We ran PBEsol on hexagonal LaPb<sub>2</sub>Ru<sub>3</sub> in P6/mmm (at a pressure of 3 GPa) and found that its mean atomic volume is 20.1 Å3/atom. We ran MACE-MPA-0 (machine-learned potential) on trigonal AlGa<sub>2</sub>P<sub>3</sub> in P3m1 (under biaxial strain of +0.5% in the (11-20) plane) and found that its mean atomic volume is 21.0 Å3/atom.